{"compound": "NiAs-type magnesium telluride", "space_group": "P63/mmc", "method": "r2SCAN and r2SCAN+rVV10", "optical dielectric constant": 7.59, "ε_ion": 9.97, "refractive index": 2.75, "birefringence Δn": 0.014, "below-bandgap Fresnel reflectance": 0.218, "electronic polarizability [Å³ per formula unit]": 8.53}
{"compound": "tetragonal CuAgPS4", "space_group": "I-4", "method": "r²SCAN", "mean vibrational wavenumber of the Ag sublattice [cm^-1]": 77, "mean vibrational wavenumber of the Cu sublattice [cm^-1]": 131, "mean vibrational wavenumber of the P sublattice [cm^-1]": 379, "mean vibrational wavenumber of the S sublattice [cm^-1]": 248}
{"compound": "tetragonal ZnMgS2", "space_group": "P-4m2", "method": "r²SCAN", "root-mean-square displacement of magnesium along the c axis at 298 K [Å]": 0.108, "298 K rms displacement ⟨u_⊥c²⟩^(1/2) of magnesium atoms [Å]": 0.108, "root-mean-square displacement of zinc along the c axis at 298 K [Å]": 0.110, "298 K rms displacement ⟨u_⊥c²⟩^(1/2) of zinc atoms [Å]": 0.109, "root-mean-square displacement of sulfur along the c axis at 298 K [Å]": 0.098, "298 K rms displacement ⟨u_⊥c²⟩^(1/2) of sulfur atoms [Å]": 0.099}
{"compound": "monoclinic NH4CN7", "space_group": "P21", "method": "r2SCAN+rVV10", "mean vibrational wavenumber of the C sublattice [cm^-1]": 942, "mean vibrational wavenumber of the H sublattice [cm^-1]": 1731, "mean vibrational wavenumber of the N sublattice [cm^-1]": 678}
{"compound": "Co2P-type FeMnP", "method": "GGA-PBEsol", "current-weighted carrier mean free path ℓ (300 K) [nm]": 2.7, "conductivity spin polarization (σ_maj − σ_min)/(σ_maj + σ_min) [%]": 47}
{"compound": "KNaThF6", "space_group": "P-3", "system": "holes", "method": "r2SCAN + spin-orbit coupling", "remark": "The holes are so heavy that they may hop rather than move in bands, which the calculation assumes", "highest power factor normalised by the relaxation time at 300 K [×10¹⁰ W/(m K² s)]": 5.4, "highest power factor normalised by the relaxation time at 600 K [×10¹⁰ W/(m K² s)]": 5.1, "highest power factor normalised by the relaxation time at 900 K [×10¹⁰ W/(m K² s)]": 4.7}
{"compound": "Sr7CaRh2O12", "space_group": "R32", "method": "r²SCAN", "total magnetic moment per atom [μB per atom]": 0.1}
{"compound": "La2Mo2O9", "space_group": "P1", "method": "r²SCAN", "maximum TSM electromechanical coupling k² [%]": 6.4, "highest e_31,f under substrate clamping [C/m2]": 1.06, "largest energy harvesting figure of merit e_31,f²/ε [GPa]": 5.6}
{"compound": "monoclinic In2ZnTe2Se2", "space_group": "C2", "method": "r2SCAN+rVV10 and r2SCAN", "maximum TSM electromechanical coupling k² [%]": 2.0, "highest e_31,f under substrate clamping [C/m2]": 0.20, "largest energy harvesting figure of merit e_31,f²/ε [GPa]": 0.41}
{"compound": "nitrate of potash-IV", "method": "r²SCAN", "vibrational free energy F_vib at T = 50 K [meV atom⁻¹]": 88, "vibrational free energy F_vib at T = 100 K [meV atom⁻¹]": 85, "vibrational free energy F_vib at T = 200 K [meV atom⁻¹]": 68, "vibrational free energy F_vib at T = 298 K [meV atom⁻¹]": 44, "vibrational free energy F_vib at T = 600 K [meV atom⁻¹]": -60, "vibrational free energy F_vib at T = 1000 K [meV atom⁻¹]": -250}
{"compound": "TeSe5", "space_group": "C2", "method": "r2SCAN and r2SCAN+rVV10", "highest polar LO phonon frequency [cm^-1]": 231}
{"compound": "quartz-type boron arsenate", "space_group": "P3121", "method": "r²SCAN", "remark": "signs depend on the cell's orientation", "electrooptic constant r11 [pm/V]": -0.90, "electrooptic constant r41 [pm/V]": -0.22}
{"compound": "monoclinic SrS3O9", "space_group": "P21", "method": "r²SCAN", "remark": "signs depend on the cell's orientation", "frequency-doubling coefficient d23 [pm/V]": 2.06, "frequency-doubling coefficient d22 [pm/V]": -1.36, "frequency-doubling coefficient d14 [pm/V]": 0.42, "frequency-doubling coefficient d16 [pm/V]": -0.10}
{"compound": "monoclinic WNiCaSrO6", "space_group": "Pc", "method": "r2SCAN+U and HSE06", "highest polar LO phonon frequency [cm^-1]": 837}
{"compound": "tetragonal BeHgSe2", "space_group": "I-42d", "system": "conduction electrons", "method": "r2SCAN + spin-orbit coupling", "thermoelectric power (TEP) at 300 K with doping of 1e+18 per cubic centimetre [μV/K]": -253, "thermoelectric power (TEP) at 300 K with doping of 1e+19 per cubic centimetre [μV/K]": -95, "thermoelectric power (TEP) at 300 K with doping of 1e+20 per cubic centimetre [μV/K]": -27}
{"compound": "orthorhombic TaGaMg2N4", "space_group": "Pmn21", "method": "r²SCAN", "one-dimensional rms displacement of Mg atoms at 298 K [Å]": 0.074, "one-dimensional rms displacement of Ga atoms at 298 K [Å]": 0.065, "one-dimensional rms displacement of Ta atoms at 298 K [Å]": 0.057, "one-dimensional rms displacement of N atoms at 298 K [Å]": 0.071}